First-principles data

At the B3LYP-D4/C-PCM level, the first saddle point along the Al–N bond-breaking path for Al(NH2)2(NH3)-NHAl(NH2)2(NH3) (AlN cluster model) + HF + H3O⁺ in water (3 further explicit waters, etchant at 1 mol/L, its parts already together, a path on which the metal first binds the new group; at this point: Al-F forms) shows a r(Al–N_leaving) of 1.951 Å, an imaginary-mode frequency νi (magnitude) of 109 cm⁻¹, a length of the forming Al–F bond of 2.866 Å and a ∠(incoming group···central atom–leaving group) of 86 degrees.
At the B3LYP-D4/C-PCM level, INT2 for Al–N cleavage by H3PO4 in the AlN cluster model AlCl2(H2O)-NH2 in aqueous solution (3 further explicit waters, etchant at 1 mol/L, a path on which the metal first binds the new group; at this point: with the bond whole and a new group other than water on the metal) shows a r(Al–N_leaving) of 2.020 Å.
According to ωB97X-D3(BJ), the gas-phase protolysis Al(CH3)(NH2)2 + NH3 → Al(NH2)3 + CH4 has an Al–N internuclear separation for the new bond in the first-listed product of 1.77 Å, a Mayer bond order of the new Al-N bond in the first product of 1.17, a Hirshfeld atomic charge of aluminum in product 1 of 0.60 e, a length of the new hydrogen–carbon bond in the second reaction product of 1.10 Å and a H-C Mayer BO (bond formed, product 2) of 1.00.